At the DFT (r2SCAN) level, RuRhIn2 (Fm-3m) shows a N_4d(EF) of Ru in states/(eV·Ru atom) of 0.67, a N_4d(EF) of Rh in states/(eV·Rh atom) of 0.32, a N_5s(EF) of In in states/(eV·In atom) of 0.007 and a N_5p(EF) of In in states/(eV·In atom) of 0.098.
At the DFT (r2SCAN) level, Y2RhZn (Amm2) shows a N_4d(EF) of Y in states/(eV·Y atom) of 0.90, a N_4d(EF) of Rh in states/(eV·Rh atom) of 0.22 and a N_3d(EF) of Zn in states/(eV·Zn atom) of 0.014.
At the DFT (r2SCAN) level, ZrTi5Zn6 (Immm) shows a N_4d(EF) of Zr in states/(eV·Zr atom) of 0.26, a N_3d(EF) of Ti in states/(eV·Ti atom) of 0.49 and a N_3d(EF) of Zn in states/(eV·Zn atom) of 0.007.
According to r2SCAN+rVV10, TiH2Te2 (C2/m) has a N_3d(EF) of Ti in states/(eV·Ti atom) of 1.04, a N_1s(EF) of H in states/(eV·H atom) of 0.001, a N_5s(EF) of Te in states/(eV·Te atom) of 0.007 and a N_5p(EF) of Te in states/(eV·Te atom) of 0.12.
According to DFT (r2SCAN), Sr2Ir5Ga4 (Fmmm) has a N_4d(EF) of Sr in states/(eV·Sr atom) of 0.23, a N_5d(EF) of Ir in states/(eV·Ir atom) of 0.73, a N_4s(EF) of Ga in states/(eV·Ga atom) of 0.045 and a N_4p(EF) of Ga in states/(eV·Ga atom) of 0.39.
At the DFT (r2SCAN) level, WCrAl (P3m1) shows a N_5d(EF) of W in states/(eV·W atom) of 0.070, a N_3d(EF) of Cr in states/(eV·Cr atom) of 0.11 and a N_3p(EF) of Al in states/(eV·Al atom) of 0.058.
According to r2SCAN+U, Ba3ScTi2O8 (P-3m1) has a N_5d(EF) of Ba in states/(eV·Ba atom) of 0.076, a N_3d(EF) of Sc in states/(eV·Sc atom) of 0.75, a N_3d(EF) of Ti in states/(eV·Ti atom) of 0.96 and a N_2p(EF) of O in states/(eV·O atom) of 0.031.
According to DFT (r2SCAN), Ni12Cu2Si7 (P-6) has a N_3d(EF) of Ni in states/(eV·Ni atom) of 0.36, a N_3d(EF) of Cu in states/(eV·Cu atom) of 0.071 and a N_3p(EF) of Si in states/(eV·Si atom) of 0.21.